First-principles data

Task: estimate the HSE06 result for Bi$_{2}$CuTiO$_{6}$ (space group P2$_{1}$/c).
Answer: maximum absolute local magnetic moment on Cu (atomic-sphere integration) 0.75 μ_B

Q: What does r2SCAN+rVV10 give for RbLiReBr$_{6}$ (space group P-31c)?
A: The m$_{e}$* (∥ ab) is 6.8 m_0 and the m$_{e}$* along c is 21 m_0.

Q: What does r2SCAN+rVV10 give for NdHoCl$_{3}$ (space group C2/m)?
A: The splitting of the top two valence bands is 0.14 eV.

Task: estimate the r2SCAN+SOC result for C8H16HgN6S2 (space group C2/c).
Answer: VB spin splitting 0.00 meV, linear spin-splitting coefficient for holes 0.00 eV Å, energy separation of the spin-split conduction bands 0.00 meV and k-linear conduction-band spin-splitting coefficient 0.00 eV Å

Q: What does r²SCAN give for Sc$_{3}$Rh$_{4}$Sn (space group R-3m)?
A: The L* (CIELAB colour) is 70, the CIELAB red-green coordinate a* is 2, the colour coordinate b* is 7 and the chroma C* is 7.

Q: What does r²SCAN give for TlCuMnSe$_{2}$ (space group I-4m2)?
A: The mean Mn spin moment together with the spin it induces in its surroundings is 4.79 μ_B.

Task: estimate the r²SCAN result for Ni5SnS (space group P4/mmm).
Answer: net spin moment with SOC 0.56 μB per formula unit

Q: What does r2SCAN+rVV10 shifted to the HSE06 gap give for KCaI$_{2}$Br (space group P2$_{1}$/m)?
A: The photon energy at which the direct absorption coefficient reaches 1 μm⁻¹ is 5.29 eV, the computed blueshift of the absorption onset from the bandgap is 0.50 eV, the photon energy at which the direct absorption coefficient reaches 10 μm⁻¹ is 5.65 eV, the direct-transition absorption coefficient α(589 nm) is 0.00 per μm and the ideal solar cell efficiency for a 0.5 μm thick absorber with direct absorption only is 0.0 %.

Task: estimate the r²SCAN result for V5Mn (space group Cmmm).
Answer: largest local spin moment inside an integration sphere 2.17 μ_B

Q: What does r²SCAN give for TaSeS2 (space group Pnma)?
A: The computed energy band gap is 0.00 eV.

Q: What does r2SCAN+rVV10 give for TlCaInCl$_{6}$ (space group P-31c)?
A: The magnitude of the Cl quadrupole coupling constant is 20.6 MHz and the highest NQR transition frequency for Cl is 10.7 MHz.

Q: What does r2SCAN+rVV10 give for C$_{13}$H$_{9}$Cu$_{2}$IN$_{4}$ (space group P2$_{1}$/m)?
A: The magnitude of the I quadrupole coupling constant is 274 MHz and the highest NQR transition frequency for I is 74.0 MHz.

Task: estimate the r2SCAN+U result for MgCr$_{3}$Am$_{4}$O$_{12}$ (space group P-1).
Answer: total magnetic moment per atom 1.30 Bohr magnetons per atom

Task: estimate the r²SCAN result for Hf$_{2}$Zn (space group I4/mmm).
Answer: avg. Bader vol. (Hf) 18.4 Å³ and avg. Bader vol. (Zn) 20.3 Å³

Q: What does r2SCAN+U+rVV10 shifted to the HSE06 gap give for Cs2Ag2MnCl6 (space group C2/m)?
A: The n (λ = 589 nm, E at 15° to c) is 1.81, the refractive index n along [010] at λ = 589 nm is 1.84 and the index of refraction at 15° to the a-axis for a wavelength of 589 nm is 1.87.

Task: estimate the r2SCAN+U shifted to the HSE06 gap result for BaY$_{2}$CoO$_{5}$ (space group Pnma).
Answer: refractive index in the long-wavelength limit 2.01, high-frequency relative permittivity 4.04, optical constant n at 589 nm 2.05, long-wavelength Δn 0.035, birefringence at 589 nm 0.040 and Abbe number 36

Q: What does r²SCAN give for CaGaTeO5 (space group C2/c)?
A: The formation energy is -1.92 eV per atom.

Task: estimate the r2SCAN+rVV10 result for La$_{6}$SiSb$_{2}$Te$_{3}$ (space group C2/m).
Answer: nearest-neighbour La–Si distance 3.05 Å, nearest-neighbour La–Sb distance 3.19 Å and nearest-neighbour La–Te distance 3.25 Å

Q: What does r²SCAN give for MgIn$_{3}$Ga (space group P-1)?
A: The interband part of Im ε(ω) at a photon energy of 0.5 eV is 195, the interband part of Im ε(ω) at a photon energy of 0.75 eV is 129, the interband part of Im ε(ω) at a photon energy of 1 eV is 81, the interband part of Im ε(ω) at a photon energy of 1.25 eV is 55, the interband part of Im ε(ω) at a photon energy of 1.5 eV is 42 and the interband part of Im ε(ω) at a photon energy of 2 eV is 22.

Task: estimate the r²SCAN result for La$_{5}$B$_{2}$O$_{2}$N$_{4}$ (space group C2/m).
Answer: volume 15.2 Å3/atom

Task: estimate the r²SCAN result for BaNiZn$_{3}$ (space group Cmcm).
Answer: interband part of Im ε(ω) at a photon energy of 0.5 eV 70, interband part of Im ε(ω) at a photon energy of 0.75 eV 47, interband part of Im ε(ω) at a photon energy of 1 eV 37, interband part of Im ε(ω) at a photon energy of 1.25 eV 32, interband part of Im ε(ω) at a photon energy of 1.5 eV 25 and interband part of Im ε(ω) at a photon energy of 2 eV 17

Task: estimate the r²SCAN result for ZrAgAu$_{6}$ (space group C2/m).
Answer: PDOS(E$_{F}$) of zirconium 4d orbitals per eV per atom of Zr 1.17, PDOS(E$_{F}$) of silver 4d orbitals per eV per atom of Ag 0.047 and PDOS(E$_{F}$) of gold 5d orbitals per eV per atom of Au 0.092

Task: estimate the r²SCAN result for Ca2CuTaO6 (space group P21/m).
Answer: reflectivity (450 nm) 13 %, reflectivity (550 nm) 22 %, reflectivity (633 nm) 25 % and reflectivity (650 nm) 25 %

Task: estimate the HSE06 result for K3SmSi2O7 (space group P63/mcm) (remark: 4f levels left out).
Answer: computed energy band gap 5.20 eV

Task: estimate the r²SCAN result for Ca$_{4}$MgSn$_{3}$ (space group I4/mcm).
Answer: computed energy band gap 0.00 eV

Task: estimate the r²SCAN result for TbRuGa$_{3}$ (space group Pm-3m).
Answer: avg. Bader vol. (Tb) 16.2 Å³, avg. Bader vol. (Ru) 19.7 Å³ and avg. Bader vol. (Ga) 17.0 Å³

Q: What does r²SCAN give for RuNb$_{3}$(PO$_{4}$)$_{6}$ (space group R3)?
A: The electron DOS effective mass is 7.5 m_0, the effective density of states in the conduction band at 300 K is 5.2e+20 cm^-3, the energy of the next same-spin conduction band above the lowest conduction band is 0.15 eV, the energy distance to the bottom of the conduction band of opposite spin is 0.18 eV, the m*$_{DOS}$,h is 15 m_0 and the effective density of states in the valence band at 300 K is 1.5e+21 cm^-3.

Task: estimate the r2SCAN+rVV10 result for cubic Cs$_{2}$CuSbCl$_{6}$.
Answer: nearest-neighbour Cu–Cl distance 2.49 Å, nearest-neighbour Sb–Cl distance 2.67 Å and nearest-neighbour Cs–Cl distance 3.65 Å

Q: What does r2SCAN+rVV10 give for NaMgInBr$_{6}$ (space group P-31c)?
A: The sodium electric field gradient (V$_{zz}$) is -0.134 ×10²¹ V/m², the η of the EFG at Na is 0.00, the magnitude of the Na quadrupole coupling constant is 0.338 MHz, the highest NQR transition frequency for Na is 0.169 MHz, the magnesium electric field gradient (V$_{zz}$) is 0.033 ×10²¹ V/m² and the η of the EFG at Mg is 0.00.

Task: estimate the r²SCAN result for Sr3Ag4Al4 (space group I-43m).
Answer: strontium electric field gradient (V$_{zz}$) -6.51 ×10²¹ V/m², η of the EFG at Sr 0.00, magnitude of the Sr quadrupole coupling constant 48.0 MHz, highest NQR transition frequency for Sr 8.00 MHz, silver electric field gradient (V$_{zz}$) -7.47 ×10²¹ V/m² and η of the EFG at Ag 0.00

Q: What does r²SCAN give for barentsite (Na$_{7}$Al(CO$_{3}$)$_{2}$(HCO$_{3}$)$_{2}$F$_{4}$)?
A: The elastic tensor component C$_{24}$ is 2.2 GPa, the elastic tensor component C$_{25}$ is -1.9 GPa, the elastic tensor component C$_{26}$ is -12.3 GPa, the elastic tensor component C$_{34}$ is 15.0 GPa, the elastic tensor component C$_{35}$ is 1.9 GPa and the elastic tensor component C$_{36}$ is -6.6 GPa.

Q: What does r²SCAN give for Li$_{6}$UTi$_{2}$N$_{6}$ (space group P-31m)?
A: The lithium electric field gradient (V$_{zz}$) is -0.10 ×10²¹ V/m², the η of the EFG at Li is 0.88, the magnitude of the Li quadrupole coupling constant is 0.093 MHz, the highest NQR transition frequency for Li is 0.052 MHz, the titanium electric field gradient (V$_{zz}$) is 0.37 ×10²¹ V/m² and the η of the EFG at Ti is 0.00.